Computed values

Task: estimate the DFT (PBEsol) result for CdSnCl6 (R-3, #148).
Answer: static permittivity 11.5

Q: What does PET-OMat-S (machine-learned potential) give for a neutral tin vacancy defect (Vac_Sn) (next to 2 Se and 1 Te) in Sn3Ge5Se5Te3 (Pm, #6) (relative to the pure elements, supercell of 32 atoms) (remark: doubtful: it includes the strain energy of another functional's geometry)?
A: The defect formation energy is 1.23 eV.

Q: What does r2SCAN meta-GGA give for the (11-20) surface plane of Ga3Al2PSb4 (R3m, #160) (d_slab = 4.2 Å)?
A: The surface energy is 0.46 J/m2.

Q: What does DFT (PBEsol) give for Zr2Ni2Li (P4/mbm)?
A: The calculated band gap is 0.00 eV.

Q: What does MACE-MPA-0 (machine-learned potential) give for La4Ag2O (I4/mmm, #139)?
A: The shear modulus (Hill average) is 17.63 GPa, the Young's modulus (Hill average) is 47.65 GPa, the elastic constant C11 is 80.13 GPa, the elastic constant C12 is 44.07 GPa, the elastic constant C13 is 39.77 GPa and the elastic constant C33 is 74.59 GPa.

Task: estimate the EAM (force field) result for Zr4Ag3 (I4/mmm).
Answer: bulk modulus 112 GPa

Q: What does HSE06 hybrid DFT give for a substitutional boron impurity at the carbon site (B_C) (6-fold site) in CsC (Pnma, #62) (sublattice concentration 1/16)?
A: The lattice constant a is 9.711 Å, the lattice constant b is 5.060 Å, the lattice constant c is 10.45 Å, the mean distance from the doped site to its nearest neighbour is 1.383 Å and the change in volume per atom is 0.900 %.

Q: What does PET-OMat-S (machine-learned potential) give for the (100) surface plane of Ba3In2Ge2 (Immm, #71) (d_slab = 6.7 Å)?
A: The surface energy is 0.54 J/m2.

Task: estimate the HSE06 hybrid DFT result for Mo2Ga2C (P6_3/mmc, #194).
Answer: density of states within about 0.4 eV of the Fermi level 0.299 states/eV per atom

Q: What does HSE06 hybrid DFT give for a substitutional lead impurity at the magnesium site (Pb_Mg) in Ba2MgAl7 (P-4m2, #115) (sublattice concentration 1/4)?
A: The density of states within about 0.4 eV of the Fermi level is 0.231 states/eV per atom.

Task: estimate the DFT (PBEsol) result for La substituting for U in UAu2Al2 (Cmme) (1 in 6) (remark: not the ground state).
Answer: substitution energy -2.49 eV

Q: What does HSE06 hybrid DFT give for KTlLiRhF6 (F-43m, #216)?
A: The calculated band gap is 4.00 eV.

Q: What does r2SCAN meta-GGA give for the (110) surface plane of CsKSiH6 (F-43m, #216) (d_slab = 11.4 Å)?
A: The calculated band gap is 2.69 eV.

Q: What does HSE06+D3 give for a 2D slab of ScBi2SbSe6 (Cm, #8) (1-layer slab)?
A: The calculated band gap is 1.38 eV.

Q: What does HSE06 hybrid DFT give for a (110) film of GdCu (about 12 Å thick, with Mg for the outermost Cu)?
A: The work function is 3.86 eV.

Q: What does r2SCAN+rVV10 give for a substitutional lead impurity at the cobalt site (Pb_Co) in double perovskite La2FeCoO6 (R-3, #148) (sublattice concentration 1/4)?
A: The net spin moment of the cell is 27 μB and the largest spin moment on one atom is 3.909 μB.